Calculations on YZn2Ga2 in P4/nmm with SevenNet-0 (machine-learned potential) yield a GH of 11.57 GPa, a Young's modulus (Voigt–Reuss–Hill average) of 32.99 GPa, an elastic stiffness constant C11 of 81.51 GPa, an elastic stiffness constant C12 of 64.79 GPa, an elastic stiffness constant C13 of 67.91 GPa and an elastic stiffness constant C33 of 112.8 GPa.
With PET-MAD-S 1.6 (machine-learned potential), we obtain for SrAg2GeS3Se in P21 a GH of 16.31 GPa, a Young's modulus (Voigt–Reuss–Hill average) of 43.21 GPa, a highest Γ-point phonon frequency of the simulation cell of 376.0 1/cm, a configurational energy (P1 ordering taken as zero) of -0.840 meV atom⁻¹, a polycrystalline Poisson's ratio ν (Hill average) of 0.325 and a speed of sound (longitudinal, polycrystalline) of 3.589 km/s.
Calculations on CoPt in Amm2 with PET-OMat-S (machine-learned potential) yield a GH of 71.16 GPa, a Young's modulus (Voigt–Reuss–Hill average) of 190.3 GPa, a polycrystalline Poisson's ratio ν (Hill average) of 0.337, a speed of sound (longitudinal, polycrystalline) of 4.312 km/s, an aggregate shear-wave velocity VS of 2.136 km/s and a θD from the mean sound velocity of 299.6 K. In the lab, CoPt (phase not stated) shows a Young's modulus of 196.13 GPa (tempered after quenching, partly ordered).
Calculations on L21 TiCo2Al with MACE-MPA-0 (machine-learned potential) yield a GH of 95.38 GPa, a Young's modulus (Voigt–Reuss–Hill average) of 246.2 GPa, an elastic stiffness constant C11 of 280.9 GPa, an elastic stiffness constant C12 of 153.3 GPa, an elastic stiffness constant C44 of 124.9 GPa and a polycrystalline Poisson's ratio ν (Hill average) of 0.290.
With r2SCAN+D3(BJ), we obtain for Ti2PtS6 in P-3m1 a GH of 31.50 GPa, a Young's modulus (Voigt–Reuss–Hill average) of 76.97 GPa, an elastic stiffness constant C11 of 164.9 GPa, an elastic stiffness constant C12 of 41.14 GPa and an elastic stiffness constant C13 of 15.89 GPa.
With rVV10, we obtain for PdSnSe4 in C2/m (started as P-1) a GH of 18.04 GPa, a Young's modulus (Voigt–Reuss–Hill average) of 47.80 GPa, a relative energy E_rel (reference: C2/m structure) of 0.00 meV atom⁻¹ and a polycrystalline Poisson's ratio ν (Hill average) of 0.325.
With MEAM (force field), we obtain for CrCo2 in Cmcm a GH of 50.85 GPa, a Young's modulus (Voigt–Reuss–Hill average) of 140.4 GPa, a polycrystalline Poisson's ratio ν (Hill average) of 0.381, a speed of sound (longitudinal, polycrystalline) of 5.600 km/s, an aggregate shear-wave velocity VS of 2.457 km/s and a θD from the mean sound velocity of 369.5 K.
With Stillinger-Weber (force field), we obtain for HgCdSeTe in P3m1 a GH of 19.75 GPa, a Young's modulus (Voigt–Reuss–Hill average) of 51.94 GPa, an elastic stiffness constant C11 of 74.54 GPa, an elastic stiffness constant C12 of 34.36 GPa, an elastic stiffness constant C13 of 31.32 GPa and an elastic stiffness constant C33 of 78.45 GPa.
Calculations on Mo2Co3Si Laves phase with DFT-PBEsol yield a GH of 159.3 GPa, a Young's modulus (Voigt–Reuss–Hill average) of 404.1 GPa, an elastic stiffness constant C11 of 516.9 GPa, an elastic stiffness constant C12 of 161.0 GPa, an elastic stiffness constant C13 of 179.2 GPa and an elastic stiffness constant C33 of 546.0 GPa.
Calculations on AgIn3As2S2 in P-4m2 with DFT (r2SCAN) yield a GH of 20.72 GPa, a Young's modulus (Voigt–Reuss–Hill average) of 55.54 GPa, an elastic stiffness constant C11 of 98.77 GPa, an elastic stiffness constant C12 of 30.99 GPa and an elastic stiffness constant C13 of 48.13 GPa.
With PET-OMat-S (machine-learned potential), we obtain for AuNa2AsS4 in Pmn21 a GH of 9.84 GPa, a Young's modulus (Voigt–Reuss–Hill average) of 25.79 GPa, a polycrystalline Poisson's ratio ν (Hill average) of 0.311, a speed of sound (longitudinal, polycrystalline) of 3.085 km/s, an aggregate shear-wave velocity VS of 1.616 km/s and a θD from the mean sound velocity of 185.1 K.
With MACE-MPA-0 (machine-learned potential), we obtain for TiNiSi3 in Cmmm a GH of 66.02 GPa, a Young's modulus (Voigt–Reuss–Hill average) of 169.0 GPa, a polycrystalline Poisson's ratio ν (Hill average) of 0.280, a speed of sound (longitudinal, polycrystalline) of 7.007 km/s, an aggregate shear-wave velocity VS of 3.876 km/s and a θD from the mean sound velocity of 528.2 K.
Calculations on YMoN3 in Ama2 with PET-OMAD-S (machine-learned potential) yield a GH of 60.19 GPa, a Young's modulus (Voigt–Reuss–Hill average) of 156.6 GPa, a polycrystalline Poisson's ratio ν (Hill average) of 0.301, a speed of sound (longitudinal, polycrystalline) of 6.361 km/s, an aggregate shear-wave velocity VS of 3.396 km/s and a θD from the mean sound velocity of 463.8 K.
With MACE-MPA-0+D3(BJ) (machine-learned potential), we obtain for YLuMg2P2O2 in P2/m a GH of 59.47 GPa, a Young's modulus (Voigt–Reuss–Hill average) of 150.2 GPa, a polycrystalline Poisson's ratio ν (Hill average) of 0.263, a speed of sound (longitudinal, polycrystalline) of 6.061 km/s, an aggregate shear-wave velocity VS of 3.436 km/s and a θD from the mean sound velocity of 444.6 K.
Calculations on Ta7Zn6 in R-3m with PET-OMAD-S (machine-learned potential) yield a GH of 80.08 GPa, a Young's modulus (Voigt–Reuss–Hill average) of 208.5 GPa, an elastic stiffness constant C11 of 290.1 GPa, an elastic stiffness constant C12 of 130.9 GPa, an elastic stiffness constant C13 of 114.1 GPa and an elastic stiffness constant C33 of 278.7 GPa.
With MACE-MPA-0 (machine-learned potential), we obtain for In2MnSn2S6 in C2/m a GH of 20.13 GPa, a Young's modulus (Voigt–Reuss–Hill average) of 52.23 GPa, a polycrystalline Poisson's ratio ν (Hill average) of 0.297, a speed of sound (longitudinal, polycrystalline) of 3.911 km/s, an aggregate shear-wave velocity VS of 2.100 km/s and a θD from the mean sound velocity of 243.3 K.
Calculations on CaCoNi2Ga4 in R-3m with MACE-MPA-0 (machine-learned potential) yield a GH of 41.65 GPa, a Young's modulus (Voigt–Reuss–Hill average) of 106.7 GPa, an elastic stiffness constant C11 of 172.0 GPa, an elastic stiffness constant C12 of 65.28 GPa, an elastic stiffness constant C13 of 42.27 GPa and an elastic stiffness constant C33 of 111.6 GPa.
Calculations on Au2SnBi in Cm with PET-MAD-S 1.6 (machine-learned potential) yield a GH of 16.98 GPa, a Young's modulus (Voigt–Reuss–Hill average) of 47.28 GPa, a highest Γ-point phonon frequency of the simulation cell of 157.8 1/cm, a configurational energy (Pmmn ordering taken as zero) of 5.179 meV atom⁻¹, a polycrystalline Poisson's ratio ν (Hill average) of 0.393 and a speed of sound (longitudinal, polycrystalline) of 2.784 km/s.
With SevenNet-l3i5+D3(BJ) (machine-learned potential), we obtain for ZnAl2GeO6 in P-3m1 a GH of 50.28 GPa, a Young's modulus (Voigt–Reuss–Hill average) of 127.5 GPa, an elastic stiffness constant C11 of 291.5 GPa, an elastic stiffness constant C12 of 128.4 GPa, an elastic stiffness constant C13 of 35.81 GPa and an elastic stiffness constant C33 of 71.88 GPa.
With MACE-MPA-0 (machine-learned potential), we obtain for manganese(II) hexafluorotitanate in Fm-3m a GH of 26.45 GPa, a Young's modulus (Voigt–Reuss–Hill average) of 72.18 GPa, an elastic stiffness constant C11 of 174.8 GPa, an elastic stiffness constant C12 of 45.69 GPa, an elastic stiffness constant C44 of 13.09 GPa and a polycrystalline Poisson's ratio ν (Hill average) of 0.364.
With DFT (r2SCAN), we obtain for Rb3CoH6 in Fm-3m a GH of 16.19 GPa, a Young's modulus (Voigt–Reuss–Hill average) of 40.23 GPa, an elastic stiffness constant C11 of 52.92 GPa, an elastic stiffness constant C12 of 12.57 GPa and an elastic stiffness constant C44 of 13.97 GPa.
With PET-OMat-S (machine-learned potential), we obtain for CrMn2Co in Fm-3m a GH of 75.99 GPa, a Young's modulus (Voigt–Reuss–Hill average) of 197.8 GPa, an elastic stiffness constant C11 of 220.9 GPa, an elastic stiffness constant C12 of 138.5 GPa, an elastic stiffness constant C44 of 114.3 GPa and a polycrystalline Poisson's ratio ν (Hill average) of 0.301.
Calculations on RhPdNi2Ge2 in P4mm with MACE-MPA-0 (machine-learned potential) yield a GH of 45.92 GPa, a Young's modulus (Voigt–Reuss–Hill average) of 126.1 GPa, an elastic stiffness constant C11 of 193.4 GPa, an elastic stiffness constant C12 of 160.3 GPa, an elastic stiffness constant C13 of 127.3 GPa and an elastic stiffness constant C33 of 275.8 GPa.
Calculations on MnFe8Co3Pd4 in P4mm with MACE-MPA-0 (machine-learned potential) yield a GH of 60.49 GPa, a Young's modulus (Voigt–Reuss–Hill average) of 160.4 GPa, an elastic stiffness constant C11 of 234.9 GPa, an elastic stiffness constant C12 of 70.96 GPa, an elastic stiffness constant C13 of 146.8 GPa and an elastic stiffness constant C33 of 188.6 GPa.